Calculated properties

the reaction NH2* → NH* + H* on Al-terminated Ni2Al3(10-11) was studied in RPBE//rev-vdW-DF2 (remark: not checked against measurements), where its reaction energy relative to isolated adsorbed species, without coadsorbate interactions equals 0.10 eV.

The reaction Zn-O + HCl → Zn-Cl + H-O of one molecule with one Zn-O bond in amorphous ZnSnO3 (mean over 2 typical bonds) was studied in rev-vdW-DF2 on r2SCAN+rVV10 geometries (remark: the same calculation in r2SCAN+rVV10 missed its lab check on reaction energies; a learned potential made the glass; the search is unsure in glasses with a metal; many such bonds gave no path; at some sites the attacked bond doesn't fully break; at some sites the energy may include a settling of the glass), where its energy change on reaction, starting from the free gas and the gas-free glass (negative when favoured) equals 1.05 eV.